Crystal, Case, Theory, Remark, Bader charge of the attacked Ge [e], Bader charge of the leaving O [e], Bader charge of the molecule's O [e], Bader charge of the transferred H [e]
GeO₂ in the amorphous state, "reaction Ge-O + H2O → Ge-OH + H-O of one molecule with one Ge-O bond, at one 1.76 Å bond picked as typical, with the attacked Ge bonded to 4 O, and the leaving O to 2 Ge at an angle of 126° to the bond, at the transition state", r2SCAN+rVV10, a learned potential made the glass; the highest of 2 saddles, 2.49, -1.26, -1.26, 0.63